crystal  system  method  remark  quadrupole coupling C_Q of ⁷¹Ga [MHz]
low-density amorphous InGaZnO4 (5.53 g/cm³)  Ga atom (bonded to 4 O; 3.05 Å from the defect) at an O vacancy (charge +2; the missing O was bonded to 3 Ga and 1 Zn; nearest metals Ga at 2.1 Å, Zn at 2.3 Å, Ga at 2.4 Å, Ga at 2.4 Å and Ga at 3.1 Å)  LAK on r²SCAN geometries  such values missed their lab check; a learned potential made the glass  15.4